Simulation summary

Task: estimate the HSE06 result for (11-21)-oriented Er3Si5 contact on (001)-oriented silicon, with phosphorus substituted for silicon at the interface (1.69×10¹⁴ per cm²) (remark: the reference site may not be converged; a lone dopant may differ; an idealized interface; the same calculation in r2SCAN failed its lab check).
Answer: interface segregation energy E_seg with respect to bulk Si -1.39 eV, dopant energy at the interface relative to that in bulk Er3Si5 -0.57 eV and impurity energy in bulk Er3Si5 relative to bulk silicon -0.83 eV

Task: estimate the r2SCAN+rVV10 result for the Cr(110)/Sc-terminated aluminium diboride-type ScB2(11−21) interface.
Answer: interfacial work of separation 2.76 J m-2, W_ad (capped at 2γ_metal) 2.76 J m-2, Young–Dupré contact angle 97 degrees and equilibrium interface separation d_eq 1.91 Å

Task: estimate the r2SCAN result for the GaN/amorphous Zn0.6Ti0.4O1.4 interface (remark: a learned potential made the glass).
Answer: density of the dielectric 4.396 g cm⁻³ and electronic dielectric constant of the gate insulator 4.206

Task: estimate the r2SCAN+rVV10 with HSE06 band edges result for AlInP2(112) [zincblende (110)] with an InGaP2(112) [zincblende (110)] overlayer, coincidence cell 2 (remark: not checked against measurements).
Answer: VBO (InGaP2 relative to AlInP2) 0.29 eV and CBO (InGaP2 relative to AlInP2) -0.11 eV